When Pd2Pt4Au (C2/m) is calculated with r²SCAN, the real part of the dielectric function at 633 nm is -22 and the imaginary relative permittivity (2nk) at 633 nm is 20.

When LaNi₃Pt₂ (Cmmm) is calculated with r²SCAN, the real part of the dielectric function at 633 nm is -5.1 and the imaginary relative permittivity (2nk) at 633 nm is 26.

When Y2Ni6SiB (R-3m) is calculated with r²SCAN, the real part of the dielectric function at 633 nm is -6.8 and the imaginary relative permittivity (2nk) at 633 nm is 14.

When CaIr₂SiTi (I4̄m2) is calculated with r²SCAN, the real part of the dielectric function at 633 nm is 6.1 and the imaginary relative permittivity (2nk) at 633 nm is 10.

We ran r²SCAN on Cu2AuSnSe4 (I-42m) and found that its real part of the dielectric function at 633 nm is 3.0 and its imaginary relative permittivity (2nk) at 633 nm is 5.0.

We ran r²SCAN on As₄Au₃La₂Pd (P4̄m2) and found that its real part of the dielectric function at 633 nm is 1.4 and its imaginary relative permittivity (2nk) at 633 nm is 19.

We ran r²SCAN on CaPtSi₂ (Cmcm) and found that its real part of the dielectric function at 633 nm is -1.1 and its imaginary relative permittivity (2nk) at 633 nm is 8.2.

When Ag₃GaZn₇ (P3m1) is calculated with r²SCAN, the real part of the dielectric function at 633 nm is -28 and the imaginary relative permittivity (2nk) at 633 nm is 24.

When BiS₄Sr₃ (I4/mmm) is calculated with r²SCAN+rVV10, the real part of the dielectric function at 633 nm is 1.2 and the imaginary relative permittivity (2nk) at 633 nm is 0.26.

When Ni₂Y₂Zr₃ (C2/m) is calculated with r²SCAN, the real part of the dielectric function at 633 nm is -1.0 and the imaginary relative permittivity (2nk) at 633 nm is 20.

We ran r²SCAN on AgAu₂Mg₂ (P4/mbm) and found that its real part of the dielectric function at 633 nm is -23 and its imaginary relative permittivity (2nk) at 633 nm is 11.

When PtTa₄W₃ (Pmmm) is calculated with r²SCAN, the real part of the dielectric function at 633 nm is -7.3 and the imaginary relative permittivity (2nk) at 633 nm is 32.

When Ti6ZnC4 (Cmcm) is calculated with r²SCAN, the real part of the dielectric function at 633 nm is 5.5 and the imaginary relative permittivity (2nk) at 633 nm is 15.

We ran r²SCAN on La₂Zn (Pnma) and found that its real part of the dielectric function at 633 nm is -10 and its imaginary relative permittivity (2nk) at 633 nm is 27.

We ran r²SCAN on GaMgRh (I4mm) and found that its real part of the dielectric function at 633 nm is 0.95 and its imaginary relative permittivity (2nk) at 633 nm is 13.

We ran r²SCAN on Ni₃Pt₄Ta₂ (C2/m) and found that its real part of the dielectric function at 633 nm is 9.9 and its imaginary relative permittivity (2nk) at 633 nm is 27.

When PPtTm (P6̄m2) is calculated with r²SCAN, the real part of the dielectric function at 633 nm is 3.1 and the imaginary relative permittivity (2nk) at 633 nm is 15.

When ZrPtCu4 (F-43m) is calculated with r²SCAN, the real part of the dielectric function at 633 nm is 19 and the imaginary relative permittivity (2nk) at 633 nm is 15.

When Au₂BiGa (R3̄m) is calculated with r²SCAN, the real part of the dielectric function at 633 nm is -23 and the imaginary relative permittivity (2nk) at 633 nm is 19.

When CaSn₆Sr (P4/mmm) is calculated with r²SCAN, the real part of the dielectric function at 633 nm is -31 and the imaginary relative permittivity (2nk) at 633 nm is 20.

When Ag₄La₅Zn (P4/mmm) is calculated with r²SCAN, the real part of the dielectric function at 633 nm is -4.2 and the imaginary relative permittivity (2nk) at 633 nm is 14.

When Ag4SbSe (P4/mmm) is calculated with r²SCAN, the real part of the dielectric function at 633 nm is 1.7 and the imaginary relative permittivity (2nk) at 633 nm is 12.

We ran r²SCAN on C₂Hf₄Se (R3̄m) and found that its real part of the dielectric function at 633 nm is 1.0 and its imaginary relative permittivity (2nk) at 633 nm is 16.

We ran r²SCAN on Ta2Nb10RhAu3 (Pmmm) and found that its real part of the dielectric function at 633 nm is -6.9 and its imaginary relative permittivity (2nk) at 633 nm is 33.

We ran r²SCAN on YMg2Pd2 (I4/mmm) and found that its real part of the dielectric function at 633 nm is -12 and its imaginary relative permittivity (2nk) at 633 nm is 8.3.

We ran r²SCAN+rVV10 on RhSbTe₄ (P2/m) and found that its real part of the dielectric function at 633 nm is -1.7 and its imaginary relative permittivity (2nk) at 633 nm is 33.

We ran r²SCAN on La₂PtSn₃ (Cm) and found that its real part of the dielectric function at 633 nm is 0.10 and its imaginary relative permittivity (2nk) at 633 nm is 24.

When MgCu4Ag (F-43m) is calculated with r²SCAN, the real part of the dielectric function at 633 nm is -15 and the imaginary relative permittivity (2nk) at 633 nm is 7.7.

We ran r²SCAN on GaGe₂Sn (I4̄2d) and found that its real part of the dielectric function at 633 nm is 3.4 and its imaginary relative permittivity (2nk) at 633 nm is 6.7.

When 1T-RhTe2 (P-3m1) is calculated with r²SCAN+rVV10, the real part of the dielectric function at 633 nm is -0.02 and the imaginary relative permittivity (2nk) at 633 nm is 21.

We ran r²SCAN+rVV10 on La3YSc3Se8 (R-3m) and found that its real part of the dielectric function at 633 nm is 0.95 and its imaginary relative permittivity (2nk) at 633 nm is 2.1.

We ran r²SCAN on Al₂InZr₂ (P4/mbm) and found that its real part of the dielectric function at 633 nm is 6.6 and its imaginary relative permittivity (2nk) at 633 nm is 19.